The Cd(Mg) defect in hexagonal MgRh6SiAs3 in P-6m2 (16.7% Cd substitution) was studied in r2SCAN+SOC, where its N(E) within ~0.4 eV of EF equals 0.436 states/eV per atom.

The Sn(Al) defect (site 1 of 3) in orthorhombic Ca2IrPt3Al4 in C222 (substituted fraction x = 1/12) was studied in r²SCAN, where its N(E) within ~0.4 eV of EF equals 0.387 states/eV per atom.

Within DFT-LDA, the Co(Pd) defect in B19 TiPd (25% Co substitution) is found to have a N(E) within ~0.4 eV of EF of 1.172 states/eV per atom.

Zr4Pt2NiPd in Pm was studied in HSE, where its N(E) within ~0.4 eV of EF equals 0.563 states/eV per atom and its mixing enthalpy with respect to Pmn21 Zr2PtPd and Pmn21 Zr2PtNi equals 1.537 meV per atom.

Within MS-PBEl, the V(Sc)^{×} defect in hexagonal Sc3Ir2In3 in P-62m (24-atom supercell) is found to have a N(E) within ~0.4 eV of EF of 0.658 states/eV per atom.

Within r²SCAN, a neutral W-on-Rh antisite in W3RhB3 in Cmcm (42-atom cell) is found to have a N(E) within ~0.4 eV of EF of 0.370 states/eV per atom.

Within r²SCAN, the Bi(Ge) defect in L12 Fe3Ge (substituted fraction x = 1/8) is found to have a N(E) within ~0.4 eV of EF of 0.494 states/eV per atom, an electron spin polarization in an energy window around EF of -11.86 %, a total magnetization of the cell of 61.06 μB and a maximum spin magnetic moment on a single atom of 2.629 μB.

rhombohedral Ce5Fe2B6 in R-3m was studied in HSE, where its N(E) within ~0.4 eV of EF equals 0.554 states/eV per atom.